We ran PET-MAD-S 1.6 (machine-learned potential) on In4HgSe3 [P2/c] and found that its formation energy from the elements is -0.42 eV/atom.
When K$_2$SnI$_6$ [P4/mnc] is calculated with r2SCAN+D3(BJ) (remark: doubtful: it includes the strain energy of another functional's geometry), the formation energy from the elements is -1.23 eV/atom.
When PbHg$_2$ZnTe$_4$ [P$\bar{4}$m2] is calculated with HSE06, the formation energy from the elements is -0.32 eV/atom.
We ran rSCAN on Ba3Sc2HfO9 [P-3m1] (remark: doubtful: it includes the strain energy of another functional's geometry) and found that its formation energy from the elements is -3.31 eV/atom.
We ran MACE-MPA-0 (machine-learned potential) on Ca2Zn3S3Te2 [R3m] and found that its formation energy from the elements is -1.06 eV/atom.
When InSb$_2$Se$_4$ [C2/m] (C2/m configuration, 47% heteroatomic pairs) is calculated with rev-vdW-DF2, the formation energy from the elements is -0.30 eV/atom.
We ran LDA on Sn$_2$SiSe$_3$S [Cm] (Cm configuration, 39% heteroatomic pairs) (remark: doubtful: it includes the strain energy of another functional's geometry) and found that its formation energy from the elements is -0.38 eV/atom.
We ran TPSS on Ba$_2$ScBiO$_6$ [R$\bar{3}$] and found that its formation energy from the elements is -2.52 eV/atom.
When Sr$_2$NiI [P2$_1$/m] is calculated with r2SCAN (remark: doubtful: it includes the strain energy of another functional's geometry), the formation energy from the elements is -0.77 eV/atom.
When C10H6In2F4N4 [C2/m] is calculated with rVV10, the formation energy from the elements is -0.31 eV/atom.
When TaNbN2 [Pmm2] (Pmm2 order with 25% unlike pairs) is calculated with HSE06 (remark: doubtful: it includes the strain energy of another functional's geometry), the formation energy from the elements is -1.34 eV/atom.
When AgAuNiSn [P3m1] is calculated with AM05, the formation energy from the elements is 0.12 eV/atom.
We ran MACE-MPA-0+D3(BJ) (machine-learned potential) on Cd4AsSe2I [Aem2] and found that its formation energy from the elements is -0.44 eV/atom.
We ran rVV10 on TaMoSi$_2$ [R$\bar{3}$m] (remark: doubtful: it includes the strain energy of another functional's geometry) and found that its formation energy from the elements is 0.21 eV/atom.
When Sn$_3$Sb [I$\bar{4}$2d] is calculated with r2SCAN+rVV10 (remark: doubtful: it includes the strain energy of another functional's geometry), the formation energy from the elements is 0.07 eV/atom.
We ran PBEsol on Ag$_2$InSn [P2$_1$/m] and found that its formation energy from the elements is 0.01 eV/atom.
When Ir$_4$CuZnGa$_2$ [P4/mmm] is calculated with rMS-RPBEl, the formation energy from the elements is -0.22 eV/atom.
We ran optB88-vdW on Ti$_5$In$_3$ [Cmmm] (remark: doubtful: it includes the strain energy of another functional's geometry) and found that its formation energy from the elements is -0.07 eV/atom.
We ran PBEsol on Ce$_2$CuO$_4$ [I4/mmm] and found that its formation energy from the elements is -2.72 eV/atom.
When Sc3TaCo4 [P4/mmm] is calculated with PBEsol, the formation energy from the elements is -0.32 eV/atom.
When CaRhCl$_6$ [R$\bar{3}$] is calculated with optPBE-vdW (remark: doubtful: it includes the strain energy of another functional's geometry), the formation energy from the elements is -1.38 eV/atom.
When ZnHfN$_2$ [P3m1] is calculated with LDA, the formation energy from the elements is -1.24 eV/atom.
We ran r2SCAN on MgCdZn$_2$O$_4$ [R3m] and found that its formation energy from the elements is -1.81 eV/atom.
When Pt2SSeTe2 [R3m] is calculated with r2SCAN (remark: doubtful: it includes the strain energy of another functional's geometry), the formation energy from the elements is -0.04 eV/atom.
We ran PBEsol on Cu2InGaS4 [I-42m] and found that its formation energy from the elements is -0.56 eV/atom.
We ran LDA on H2Ca2O3 [P-3m1] and found that its formation energy from the elements is -2.58 eV/atom.
When RuPt3Al4 [P4/mmm] is calculated with TM, the formation energy from the elements is -0.88 eV/atom.
When CaMgAuSi$_2$ [I$\bar{4}$m2] is calculated with LDA, the formation energy from the elements is -0.55 eV/atom.
When LuCuSn2 [P4/nmm] is calculated with r2SCAN+rVV10+SOC (remark: doubtful: it includes the strain energy of another functional's geometry), the formation energy from the elements is -0.44 eV/atom.
When SnC [R3m] is calculated with PET-OMat-S+D3(BJ) (machine-learned potential), the formation energy from the elements is 0.70 eV/atom.
We ran PBEsol on PtPdSb$_4$ [Fd$\bar{3}$m] and found that its formation energy from the elements is -0.30 eV/atom.
When NbSiSe [P4/nmm] is calculated with rSCAN (remark: doubtful: it includes the strain energy of another functional's geometry), the formation energy from the elements is -0.75 eV/atom.